Calculated properties

compound  space group  functional  result
Sr4NiCoFe2O12  Cm, #8  HSE06 hybrid DFT  sizes of the largest moments within atomic spheres (Fe) 3.30 μB; sizes of the largest moments within atomic spheres (Co) 2.56 μB; sizes of the largest moments within atomic spheres (Ni) 1.19 μB; sizes of the largest moments within atomic spheres (O) 0.19 μB
Mg2CoTa2O8  C2/c, #15  HSE06 hybrid DFT  sizes of the largest moments within atomic spheres (Co) 2.63 μB
Al2CrF9  P-3m1, #164  HSE06 hybrid DFT  sizes of the largest moments within atomic spheres (Cr) 2.42 μB
ZnCoPdO4  Imma, #74  HSE06 hybrid DFT  sizes of the largest moments within atomic spheres (Co) 2.61 μB
Sr2Pt2O7  Fd-3m, #227  HSE06 hybrid DFT  sizes of the largest moments within atomic spheres (O) 0.44 μB; sizes of the largest moments within atomic spheres (Pt) 0.29 μB
NiCoCrO4  P41, #76  HSE06 hybrid DFT  sizes of the largest moments within atomic spheres (Cr) 2.44 μB; sizes of the largest moments within atomic spheres (Ni) 1.66 μB
Ni6SiTe2  I4mm, #107  HSE06 hybrid DFT  sizes of the largest moments within atomic spheres (Ni) 0.85 μB
C18H26CuN4O8S2  P-1, #2  HSE06 hybrid DFT  sizes of the largest moments within atomic spheres (Cu) 0.73 μB
GaIr2O6  P321, #150  HSE06 hybrid DFT  sizes of the largest moments within atomic spheres (Ir) 0.63 μB; sizes of the largest moments within atomic spheres (O) 0.21 μB
CuMnWO6  P42nm  HSE06 hybrid DFT  sizes of the largest moments within atomic spheres (Mn) 2.65 μB; sizes of the largest moments within atomic spheres (Cu) 0.79 μB
Ca4Mn4O11  P21, #4  HSE06 hybrid DFT  sizes of the largest moments within atomic spheres (Mn) 3.13 μB
Mn3Cr2Si3O12  Ia-3d, #230  HSE06 hybrid DFT  sizes of the largest moments within atomic spheres (Mn) 4.40 μB; sizes of the largest moments within atomic spheres (Cr) 2.47 μB
K2Np3O8(TeO3)2  P-1, #2  HSE06 hybrid DFT  sizes of the largest moments within atomic spheres (Np) 0.84 μB
Ba4SrNb3O12  Im-3m, #229  HSE06 hybrid DFT  sizes of the largest moments within atomic spheres (Nb) 0.33 μB
MnAmTeO6  C2/c, #15  HSE06 hybrid DFT  sizes of the largest moments within atomic spheres (Am) 5.41 μB; sizes of the largest moments within atomic spheres (Mn) 3.37 μB
NaWF5  C2/c, #15  HSE06 hybrid DFT  sizes of the largest moments within atomic spheres (W) 0.89 μB
CrNbMoO6  C2/c, #15  HSE06 hybrid DFT  sizes of the largest moments within atomic spheres (Cr) 2.46 μB; sizes of the largest moments within atomic spheres (Mo) 1.14 μB
KMnInBr4  P21/m, #11  HSE06 hybrid DFT  sizes of the largest moments within atomic spheres (Mn) 4.39 μB
CoGa2Br6Cl2  C2/m  HSE06 hybrid DFT  sizes of the largest moments within atomic spheres (Co) 2.68 μB
C28H18Br4CuF2N2O2  C2, #5  HSE06 hybrid DFT  sizes of the largest moments within atomic spheres (Cu) 0.70 μB
CsCrAs2O7  P21/c, #14  HSE06 hybrid DFT  sizes of the largest moments within atomic spheres (Cr) 2.45 μB
Cs3CuCd2Cl9  P-3m1, #164  HSE06 hybrid DFT  sizes of the largest moments within atomic spheres (Cu) 0.72 μB
MgNiPtO4  Imma  HSE06 hybrid DFT  sizes of the largest moments within atomic spheres (Ni) 1.71 μB
NiH2I2  C2/m, #12  HSE06 hybrid DFT  sizes of the largest moments within atomic spheres (Ni) 1.55 μB; sizes of the largest moments within atomic spheres (I) 0.15 μB